crystal  space group  system  theory  remark  result
BaYPd2Ga2  P-3m1  (11-20) surface, 6.8 Å film  r²SCAN  -  average nearest-neighbor distance ⟨dNN⟩ 2.753 angstrom; distance between the top and bottom atomic planes of the slab 4.702 angstrom; shortest interatomic contact 2.563 angstrom
SrNiO3  P63mc  (10-10) surface, 18.5 Å film  HSE06  -  average nearest-neighbor distance ⟨dNN⟩ 1.991 angstrom; distance between the top and bottom atomic planes of the slab 16.89 angstrom; shortest interatomic contact 1.839 angstrom
Y2CF2  P-3m1  (11-20) surface, 5.4 Å film  HSE06  -  average nearest-neighbor distance ⟨dNN⟩ 2.296 angstrom; distance between the top and bottom atomic planes of the slab 3.802 angstrom; shortest interatomic contact 2.203 angstrom
(100)-oriented PdZr₂Ge₂ surface  P4/mbm, No. 127  thickness t = 6.6 Å  r²SCAN  -  average nearest-neighbor distance ⟨dNN⟩ 2.619 angstrom; distance between the top and bottom atomic planes of the slab 5.528 angstrom; shortest interatomic contact 2.497 angstrom
PdNiSn4  P4/mmm  (101) surface, 3.7 Å film  r²SCAN  -  average nearest-neighbor distance ⟨dNN⟩ 2.662 angstrom; distance between the top and bottom atomic planes of the slab 1.745 angstrom; shortest interatomic contact 2.617 angstrom
(010)-oriented ZnCdMg₂S₄ surface  Cm, No. 8  thickness t = 4.0 Å  r²SCAN  -  average nearest-neighbor distance ⟨dNN⟩ 2.321 angstrom; distance between the top and bottom atomic planes of the slab 2.890 angstrom; shortest interatomic contact 2.255 angstrom
layered LiRhO2  R-3m  (11-20) surface, 6.1 Å film  r²SCAN  -  average nearest-neighbor distance ⟨dNN⟩ 1.941 angstrom; distance between the top and bottom atomic planes of the slab 4.564 angstrom; shortest interatomic contact 1.901 angstrom
(11-20)-oriented In₂Pd₄LaMg surface  R-3m, No. 166  thickness t = 9.1 Å  r²SCAN  -  average nearest-neighbor distance ⟨dNN⟩ 2.731 angstrom; distance between the top and bottom atomic planes of the slab 7.075 angstrom; shortest interatomic contact 2.660 angstrom
MoCu₂Cl₆  R-3, No. 148  nanosheet, layer number N = 1  r2SCAN+D3(BJ)  -  average nearest-neighbor distance ⟨dNN⟩ 2.232 angstrom; thickness excluding van der Waals radii 2.862 angstrom; cell parameter a 6.228 angstrom
(010)-oriented Zn₃SeTe₂ surface  Cc, No. 9  thickness t = 18.8 Å  HSE06  -  average nearest-neighbor distance ⟨dNN⟩ 2.517 angstrom; distance between the top and bottom atomic planes of the slab 17.40 angstrom; shortest interatomic contact 2.406 angstrom
(100)-oriented Cu₂AgNi surface  I4/mmm, No. 139  thickness t = 5.6 Å  r²SCAN  -  average nearest-neighbor distance ⟨dNN⟩ 2.546 angstrom; distance between the top and bottom atomic planes of the slab 3.975 angstrom; shortest interatomic contact 2.502 angstrom
(100)-oriented Mo₄Sc₃ surface  I4/mmm, No. 139  thickness t = 4.8 Å  r²SCAN  -  average nearest-neighbor distance ⟨dNN⟩ 2.606 angstrom; distance between the top and bottom atomic planes of the slab 3.574 angstrom; shortest interatomic contact 2.231 angstrom
CuRuCaSi₂  -  (100)-cut slab, approx. thickness 8 Å, Sr instead of the outermost Ca  PBEsol  -  average nearest-neighbor distance ⟨dNN⟩ 2.459 angstrom; thickness excluding van der Waals radii 6.516 angstrom; nearest-neighbour separation between a substitutional atom and the host film 3.184 angstrom
GaPd₂Y  -  (100)-cut slab, approx. thickness 7 Å, Si instead of the outermost Ga  PBEsol  -  average nearest-neighbor distance ⟨dNN⟩ 2.579 angstrom; thickness excluding van der Waals radii 5.985 angstrom; nearest-neighbour separation between a substitutional atom and the host film 2.438 angstrom
Ta2IrAl3  P63/mmc  (10-10) surface, 13.3 Å film  r²SCAN  -  average nearest-neighbor distance ⟨dNN⟩ 2.603 angstrom; distance between the top and bottom atomic planes of the slab 12.10 angstrom; shortest interatomic contact 2.440 angstrom
Mn₃P  -  (001)-cut slab, approx. thickness 9 Å, V instead of the outermost Mn  PBEsol  doubtful  average nearest-neighbor distance ⟨dNN⟩ 2.274 angstrom; thickness excluding van der Waals radii 7.460 angstrom; nearest-neighbour separation between a substitutional atom and the host film 2.358 angstrom